Calculated properties

| Crystal | Symmetry | Case | Theory | Remark | Result |
|---|---|---|---|---|---|
| MgFeIr2 | No. 225 | - | r2SCAN | - | DOS near E_F (about ±0.2 eV) 0.371 states/eV per atom; average Fermi velocity 5.723 10⁵ m/s; spin polarization ratio near the Fermi energy 47.76 %; Voigt–Reuss–Hill shear modulus 107.4 GPa; Hill Young's modulus E_H 275.3 GPa; single-crystal elastic constant C11 311.9 GPa |
| Mg6AuZn | I4/mmm | - | OFR2 | - | DOS near E_F (about ±0.2 eV) 0.348 states/eV per atom |
| MoNi2Zn | P4/mmm | (110) surface, 5.6 Å film | r2SCAN+rVV10 | doubtful | DOS near E_F (about ±0.2 eV) 0.817 states/eV per atom |
| TiTaNbRh(110) | No. 216 | 4.5 Å film | GAM | doubtful | DOS near E_F (about ±0.2 eV) 1.013 states/eV per atom |
| Zr5TiZn4 | P4/mmm | (110) surface, 6.9 Å film | PBEsol | - | DOS near E_F (about ±0.2 eV) 1.202 states/eV per atom |
| Ir3Rh | No. 221 | - | r2SCAN | - | DOS near E_F (about ±0.2 eV) 1.006 states/eV per atom |
| Fe2Sn13(100) | No. 2 | 13.6 Å film | HSE06 | - | DOS near E_F (about ±0.2 eV) 0.316 states/eV per atom |
| ScHfRuCo | No. 216 | - | r2SCAN+rVV10 | - | DOS near E_F (about ±0.2 eV) 0.351 states/eV per atom; average Fermi velocity 3.877 10⁵ m/s |
| La6RuSn2 | P-62m | (10-10) surface, 14.5 Å film | HSE06 | - | DOS near E_F (about ±0.2 eV) 0.764 states/eV per atom |
| Ti3Nb2 | No. 139 | - | TM | - | DOS near E_F (about ±0.2 eV) 1.728 states/eV per atom |
| Bi2AsTe(10-10) | No. 166 | 3.9 Å film | r2SCAN+SOC | doubtful | DOS near E_F (about ±0.2 eV) 0.530 states/eV per atom |
| CaY4Pt5 | P4/mmm | (101) surface, 13.5 Å film | r2SCAN | - | DOS near E_F (about ±0.2 eV) 0.545 states/eV per atom |
| RhCu2Al3(11-20) | No. 164 | 4.2 Å film | SOGGA | doubtful | DOS near E_F (about ±0.2 eV) 0.390 states/eV per atom |
| ZrTiSb2 | P21 | - | r2SCAN | - | DOS near E_F (about ±0.2 eV) 0.470 states/eV per atom |
| V2RhGa(100) | No. 139 | 10.3 Å film | HSE06 | - | DOS near E_F (about ±0.2 eV) 0.494 states/eV per atom |
| RhIn2 | P-62m | (10-10) surface, 12.8 Å film | r2SCAN | - | DOS near E_F (about ±0.2 eV) 0.460 states/eV per atom |
| Ti3Ga(111) | No. 221 | 6.9 Å film | r2SCAN | - | DOS near E_F (about ±0.2 eV) 1.731 states/eV per atom |
| Nb2Co3Sn(10-10) | No. 194 | 8.6 Å film | PBEsol | - | DOS near E_F (about ±0.2 eV) 1.303 states/eV per atom |
| MgIn2As2 | P63/mmc | (0001) surface, 8.6 Å film | LDA | - | DOS near E_F (about ±0.2 eV) 0.711 states/eV per atom |
| ScZr4N5 | - | (110) film, about 10 Å thick ({210} on the underlying cubic axes), with C for the outermost N | r2SCAN | - | DOS near E_F (about ±0.2 eV) 0.272 states/eV per atom |
| SnCoGe | No. 216 | - | r2SCAN+rVV10 | - | DOS near E_F (about ±0.2 eV) 0.510 states/eV per atom; average Fermi velocity 5.896 10⁵ m/s |
| SrFeRhAs2(100) | No. 119 | 7.9 Å film | r2SCAN+rVV10 | - | DOS near E_F (about ±0.2 eV) 0.403 states/eV per atom; spin polarization ratio near the Fermi energy 32.95 %; highest spin magnetic moment among all atomic sites 2.509 Bohr magnetons |
| CrWCN(11-20) | No. 156 | 8.4 Å film | r2SCAN | - | DOS near E_F (about ±0.2 eV) 0.363 states/eV per atom |
| GdRu4Sn6(001) | No. 121 | 9.8 Å film | r2SCAN | - | DOS near E_F (about ±0.2 eV) 0.579 states/eV per atom; spin polarization ratio near the Fermi energy -2.64 %; highest spin magnetic moment among all atomic sites 6.861 Bohr magnetons |
| Hf5NbFe4 | P4/mmm | (110) surface, 4.4 Å film | HSE06 | doubtful | DOS near E_F (about ±0.2 eV) 0.663 states/eV per atom |
| Y2Ni2Ga | No. 71 | - | LDA | - | DOS near E_F (about ±0.2 eV) 0.740 states/eV per atom |
| Pt3Sn2(001) | No. 62 | 8.8 Å film | r2SCAN | doubtful | DOS near E_F (about ±0.2 eV) 0.559 states/eV per atom |
| Ti2Ni3Cu | P-3m1 | - | optB86b-vdW | - | DOS near E_F (about ±0.2 eV) 0.882 states/eV per atom |
| AuAg3 | Cmcm | (110) surface, 9.9 Å film | rMS-RPBEl | - | DOS near E_F (about ±0.2 eV) 0.247 states/eV per atom |
| FeCoTe4 | No. 10 | isolated sheet, 1 layer | rVV10 | - | DOS near E_F (about ±0.2 eV) 0.802 states/eV per atom; highest spin magnetic moment among all atomic sites 1.686 Bohr magnetons |
| UPdGa(10-10) | No. 189 | 11.7 Å film | PBEsol | - | DOS near E_F (about ±0.2 eV) 1.987 states/eV per atom; spin polarization ratio near the Fermi energy 68.67 %; highest spin magnetic moment among all atomic sites 2.311 Bohr magnetons |
| tin ditelluride(10-10) | No. 164 | 11.1 Å film | PBEsol | - | DOS near E_F (about ±0.2 eV) 0.804 states/eV per atom |